Simulation summary

Formula  Space group  Case  Theory  Remark  Result
zircon-type ZrSiO₄  -  vacancy–La complex (V_O–La_Zr), charge +1  r2SCAN  such values missed their lab check, which had only other elements  initial-state Zr 3d core-level binding energy shift relative to the pristine crystal for an atom 3.0 Å from the defect center 0.44 eV
ZrHfO₄  Pc  H–La complex (Hᵢ–La_Zr), polar orthorhombic phase, Hf and Zr in alternate (001) planes, charge 0  r2SCAN  such values missed their lab check, which had only other elements  initial-state Zr 3d core-level binding energy shift relative to the pristine crystal for an atom 3.0 Å from the defect center 0.11 eV; initial-state Zr 3d core-level binding energy shift relative to the pristine crystal for an atom 4.0 Å from the defect center -0.03 eV
monoclinic ZrO₂  P2₁/c  Ta–Ge complex (Ta_Zr–Ge_Zr), charge +1  r2SCAN  such values missed their lab check, which had only other elements  initial-state Zr 3d core-level binding energy shift relative to the pristine crystal for an atom 3.1 Å from the defect center 0.46 eV; initial-state Zr 3d core-level binding energy shift relative to the pristine crystal for an atom 4.1 Å from the defect center 0.20 eV; initial-state Zr 3d core-level binding energy shift relative to the pristine crystal for an atom 4.4 Å from the defect center 0.08 eV